Computed values

Within r2SCAN, a Ga atom (neighbours O at 1.88, 1.91, 1.91, 1.98 and 2.01 Å; nearest metal Zn at 2.83 Å; 4.62 Å from the defect) at an O vacancy (charge +1; the missing O was bonded to 3 Ga and 1 Zn; nearest metals Ga at 1.7 Å, Ga at 1.9 Å, Ga at 2.3 Å, Zn at 2.4 Å and Ga at 3.1 Å) in amorphous Ga-Zn-O with Ga:Zn = 1:2 (remark: a learned potential made the glass; this form is never the stable one in HSE06) is found to have a Ns↑ − Ns↓ in the atom's PAW sphere of 0.002 electrons, an α minus β p-electron population in the atom's PAW sphere of 0.003 electrons and a nd↑ − nd↓ in the atom's PAW sphere of 0.002 electrons.

Within LAK on r2SCAN geometries, an In atom (neighbours O at 2.01, 2.08, 2.24 and 2.30 Å; nearest metal Ga at 2.82 Å; 2.66 Å from the defect) with the most spin in its sphere at an O vacancy holding one H (charge 0; as H on metal; the missing O was bonded to 1 In and 2 Ga; nearest metals Ga at 2.0 Å, Ga at 2.3 Å, In at 2.4 Å, In at 2.7 Å and In at 3.5 Å) in amorphous In-Ga-O with In:Ga = 1:1 (remark: a learned potential made the glass; this form is never the stable one in HSE06) is found to have a Ns↑ − Ns↓ in the atom's PAW sphere of 0.095 electrons, an α minus β p-electron population in the atom's PAW sphere of 0.084 electrons and a nd↑ − nd↓ in the atom's PAW sphere of 0.009 electrons.

A Zn atom (neighbours O at 2.01, 2.04 and 2.13 Å; H at 1.76 Å; nearest metal Ga at 2.69 Å; 1.72 Å from the defect) at an O vacancy holding one H (charge 0; as H on metal; the missing O was bonded to 2 Ga and 1 Zn; nearest metals Zn at 1.7 Å, Ga at 1.9 Å, Ga at 1.9 Å, Ga at 3.1 Å and Zn at 3.3 Å) in amorphous indium gallium zinc oxide with an atomic ratio of In:Ga:Zn = 1:2:1 was studied in r2SCAN (remark: a learned potential made the glass; it may ionize in a larger cell; this form is never the stable one in HSE06), where its Ns↑ − Ns↓ in the atom's PAW sphere equals 0.032 electrons, its α minus β p-electron population in the atom's PAW sphere equals 0.029 electrons and its nd↑ − nd↓ in the atom's PAW sphere equals 0.017 electrons.

Within LAK on r2SCAN geometries, an O atom (neighbours Ga at 1.82 Å (which has 4 O), Ga at 2.04 Å (6 O), In at 2.17 Å (4 O); 4.14 Å from the defect) at an O vacancy holding one H (charge 0; as H on metal; the missing O was bonded to 2 In and 2 Zn; nearest metals Zn at 1.9 Å, In at 2.3 Å, In at 2.3 Å, Zn at 2.5 Å and Zn at 3.1 Å) in amorphous indium gallium zinc oxide with an atomic ratio of In:Ga:Zn = 3:1:1 (remark: a learned potential made the glass; it may ionize in a larger cell; this form is never the stable one in HSE06) is found to have a Ns↑ − Ns↓ in the atom's PAW sphere of 0.009 electrons and an α minus β p-electron population in the atom's PAW sphere of 0.058 electrons.

An O atom (neighbours Ga at 1.81 Å (which has 4 O), Ga at 1.87 Å (5 O), Ga at 2.01 Å (5 O); 2.74 Å from the defect) at an O vacancy with one H 2.1 Å away (charge 0; as H on metal; the missing O was bonded to 2 Ga; the metals nearest to the vacant site are Ga at 1.2 Å, Ga at 2.2 Å, Ga at 3.2 Å, Ga at 3.5 Å and Ga at 3.5 Å) in Ga2O3 in the amorphous state was studied in LAK on r2SCAN geometries (remark: a learned potential made the glass; this form is never the stable one in HSE06), where its Ns↑ − Ns↓ in the atom's PAW sphere equals 0.004 electrons and its α minus β p-electron population in the atom's PAW sphere equals 0.033 electrons.

Within HSE06 on r2SCAN geometries, an H atom (neighbours Ga at 1.61 Å (which has 3 O), In at 2.02 Å (4 O); nearest O at 2.40 and 2.51 Å) at an O vacancy with one H 4.1 Å away (charge 0; as H on metal; the missing O was bonded to 1 In, 1 Ga and 1 Zn; the metals nearest to the vacant site are In at 2.2 Å, Zn at 2.3 Å, In at 2.5 Å, Zn at 2.5 Å and Zn at 3.2 Å) in amorphous InGaZnO4 (cooled at 3 K/ps) (remark: a learned potential made the glass; the structure isn't a minimum in HSE06; it may ionize in a larger cell; this form is never the stable one in HSE06) is found to have a Ns↑ − Ns↓ in the atom's PAW sphere of 0.003 electrons.

An In atom (neighbours O at 2.12, 2.14, 2.20, 2.20, 2.21 and 2.25 Å; nearest metal In at 3.19 Å; 5.07 Å from the defect) at an O vacancy with one H 4.2 Å away (charge 0; as H on metal; the missing O was bonded to 2 In and 1 Ga; the metals nearest to the vacant site are Ga at 1.9 Å, Zn at 1.9 Å, Zn at 2.3 Å, In at 3.1 Å and Ga at 3.8 Å) in amorphous indium gallium zinc oxide with an atomic ratio of In:Ga:Zn = 1:3:2 was studied in HSE06 on r2SCAN geometries (remark: a learned potential made the glass; this form is never the stable one in HSE06), where its Ns↑ − Ns↓ in the atom's PAW sphere equals 0.003 electrons, its α minus β p-electron population in the atom's PAW sphere equals 0.002 electrons and its nd↑ − nd↓ in the atom's PAW sphere equals 0.001 electrons.

Within r2SCAN, an H atom (neighbours Zn at 1.63 Å (which has 3 O), Zn at 1.71 Å (3 O); nearest O at 2.49 and 2.79 Å) at an O vacancy holding one H (charge 0; as H on metal; the missing O was bonded to 5 Zn; nearest metals Zn at 2.0 Å, Zn at 2.2 Å, Zn at 2.2 Å, Zn at 2.4 Å and Zn at 2.5 Å) in amorphous Ga-Zn-O with Ga:Zn = 1:5 (remark: a learned potential made the glass; it may ionize in a larger cell; this form is never the stable one in HSE06) is found to have a Ns↑ − Ns↓ in the atom's PAW sphere of 0.012 electrons.